Simulation summary

Q: What does PBEsol on r²SCAN geometries give for one impact of a neutral 50 eV Ar atom on reconstructed β-Si3N4(0001) without any termination (incident along the normal, on a line that passes 1.78 Å from N 0.8 Å below the top and 0.46 Å from Si 1.9 Å below the top, slab at 0 K, at the moment of the greatest force on the projectile) (remark: not checked against measurements; one trajectory, not a mean)?
A: The E_pot − E_pot(slab at rest, projectile at ∞) is 23.37 eV.

Q: What does RPBE on r²SCAN geometries give for one impact of a neutral 50 eV Ar atom on α-quartz SiO2(0001) with 9.7 geminal silanols per nm², after 9.7 exchanges per nm² of OH for F (incident along the normal, aimed at a point 0.1 Å from the highest Si atom, on a line that passes 0.91 Å from F 1.3 Å above the top and 0.10 Å from Si at the top, slab at 0 K, at the moment of the greatest force on the projectile) (remark: not checked against measurements; one trajectory, not a mean)?
A: The E_pot − E_pot(slab at rest, projectile at ∞) is 15.53 eV.